Calculated properties

VPtNi (C2/c); DFT-PBE (remark: doubtful: it includes the strain energy of another functional's geometry); ΔE_f -0.43 eV atom⁻¹
RuNbO₄ (Cmmm, #65); AM05 (remark: doubtful: it includes the strain energy of another functional's geometry); ΔE_f -1.76 eV atom⁻¹
HfMoS₄ (Cm, #8); r²SCAN+D3(BJ); ΔE_f -1.23 eV atom⁻¹
SnPbSi₆ (P4̄2m, #111); SCAN; ΔE_f 0.20 eV atom⁻¹
Ca₂FePO₆ (Cmc2₁, #36); PBE+U; ΔE_f -2.85 eV atom⁻¹
NbC (P-6m2); DFT-PBEsol; ΔE_f -0.21 eV atom⁻¹ [measured: NbC (Fm-3m): formation enthalpy = -138.9 kJ/mol, or -0.7198 eV/atom (298 K)]
Cs₅RbMn₂O₅ (Cm, #8); PBE+U; ΔE_f -1.47 eV atom⁻¹
HfV (R3̄m, #166); DFT-PBE; ΔE_f 0.38 eV atom⁻¹
TlVC₂ (R3m, #160); DFT-PBE; ΔE_f 0.94 eV atom⁻¹
CuSnO2 (P4mm); DFT-r2SCAN (remark: doubtful: it includes the strain energy of another functional's geometry); ΔE_f -0.88 eV atom⁻¹
GaIn₅N₆ (P3m1, #156); PET-OMat-S+D3(BJ) (machine-learned potential); ΔE_f -0.11 eV atom⁻¹
InMnCl3 (R3m); DFT-PBEsol (remark: not the ground state); ΔE_f -0.91 eV atom⁻¹
HfZrN2 (C2/m); DFT-PBE; ΔE_f -1.77 eV atom⁻¹
CsRbLi₄Cl₆ (C2/m, #12); DFT-PBEsol; ΔE_f -2.07 eV atom⁻¹
CdGa₄As₄S (R3m, #160); DFT-PBEsol; ΔE_f -0.37 eV atom⁻¹
NaNiZrF₇ (Cmcm, #63); PBE+U; ΔE_f -3.32 eV atom⁻¹